Simulation summary

amorphous 1:2:1 indium-gallium-zinc oxide, O atom (bonded to 2 In, 1 Ga and 1 Zn at 1.99 to 2.29 Å), defect-free, quenched sample 7 / LAK on r²SCAN geometries (remark: such values missed their lab check; a learned potential made the glass) / NQCC C_Q for ¹⁷O: -2.63 MHz
wurtzite AlN with O on 6.25% of the anion sites and compensating vacancies on 2.08% of the cation sites, (0001) film at +2% biaxial strain, Al47N45O3 cell, uniform polarization reversal through the layered hexagonal structure / DFT-r2SCAN / half the switched polarization along c: 121.3 μC/cm²
reaction Rh(acac)(cod)* → Rh(cyclo[CCH2CH2CHCHCH2CH2CH])(acac)* + H* on Rh(211) precovered with 5.6 Al per nm², 1.78 nm² cell, acac: acetylacetonate, cod: 1,5-cyclooctadiene / harmonic transition-state theory on RPBE//rev-vdW-DF2 (remark: it may split as it lands; may be too fast, as any rise to the separated fragments isn't counted) / log10 of the forward rate constant in s⁻¹ at 200 °C: 10.4 / log10 of the forward rate constant in s⁻¹ at 300 °C: 11.1 / log10 of the forward rate constant in s⁻¹ at 400 °C: 11.6
NH2 adsorbed on low-cristobalite SiO2(101) with a surface OCH3 density of 4.9 nm⁻², coverage 0.61 per nm², intact / ωB97M-V//r²SCAN+rVV10 (remark: not checked against measurements; at best metastable, as a reacted form is lower in r2SCAN+rVV10) / adsorbate binding energy Eb (more negative = stronger binding): -0.31 eV
amorphous 2:1:2 indium-gallium-zinc oxide, O atom (bonded to 2 In and 2 Zn; to 1 In and 2 Zn without the defect; 3.49 Å from the defect) at an O vacancy holding one H (charge +1; as H on metal; the missing O was bonded to 1 Ga and 3 Zn; nearest metals Zn at 2.0 Å, Zn at 2.2 Å, Ga at 2.3 Å, Zn at 2.7 Å and Zn at 3.3 Å) / HSE06 on r²SCAN geometries (remark: such values missed their lab check; a learned potential made the glass) / NQCC C_Q for ¹⁷O: 1.94 MHz
amorphous Ni50Ta50 with one added Ti atom, relaxed from the largest voids, mean over sites / RPBE on r²SCAN geometries (remark: not checked against measurements; a learned potential made the glass) / solution energy relative to bulk Ti: 0.23 eV / transition-state solution energy for the easiest hop, relative to bulk titanium: 1.63 eV
bare Al(111), ordered monolayer of the phosphonic acid C7H9O3P (R-PO(OH)2 → RPO3H* + ½ H2, R = benzyl), 4.15 molecules per nm², 2 per cell / optB88-vdW on rev-vdW-DF2 geometries (remark: this kind of calculation missed its lab check; such changes were mostly too negative; noisy by about 0.05 eV; a thicker slab binds a little more weakly) / work-function modification Δϕ due to the coating: -1.58 eV
OH-terminated monoclinic HfO2(001) (7.6 bridging OH nm⁻²), band of the Hf-O stretch of O bonded to Hf and Mo (mixed with the antisymmetric Hf-O stretch of OH bonded to two Hf; one mode per cell) at the reacting site after the step O-H* + MoO2Cl2 → O-MoO2Cl* + HCl, 1.1 nm² cell / DFT-PBEsol (remark: not checked against measurements; the product may have lower forms; less sure, as it couples to atoms that were held) / IR intensity per cell with the field normal to the surface: 2.7 km/mol
Zn+Si co-substituted Al0.67Sc0.33N in the zinc blende structure (cation site fractions: Zn 4.17%, Si 4.17%), stress-free, one quasi-random Al28Sc16Si2Zn2N48 cell / DFT-PBEsol (remark: not checked against measurements) / ΔE relative to wurtzite: 86.6 meV per formula unit
Os (osmium) (space group P63/mmc, hexagonal), substitutional tantalum impurity / RPBE on r²SCAN geometries (remark: not checked against measurements) / solution energy of Ta relative to bulk Ta: -0.69 eV
PbZrO3 (space group Pbam), Hf on Pb's site, on the 4g site with 4 O neighbours at a mean 2.50 Å, with the pure elements as reservoirs / DFT-HSE06 (remark: a hybrid suits this metal reservoir poorly; not checked against measurements) / midgap formation energy: -5.01 eV / favored charge state for the Fermi level at the gap center: 2 e / defect formation energy at the valence band maximum (q = +2): -8.94 eV / defect formation energy at the valence band maximum (q = 0): -2.39 eV
TS1 for HF2⁻ cleavage of the Si-O bond in Si(CH3)(OH)2-OSiH3, a cluster model of low-k organosilicate glass, in water, 4 further explicit waters, etchant at 1 mol/L, associative path; at this point: Si-F forms / B3LYP-D4/C-PCM / distance between the central Si and the leaving O: 1.682 Å / magnitude of the imaginary vibrational frequency: 125 cm-1 / length of the forming Si–F bond: 2.198 Å / ∠(incoming group···central atom–leaving group): 172 deg